[PBE] tungsten rhenium molybdenum sulfide (WReMoS6), freestanding sheet (remark: doubtful: the cell and its end members may not have kept one structure): E_mix (reference: WMo2S6 and WRe2S6 sheets of the same type) = 2.810 meV atom⁻¹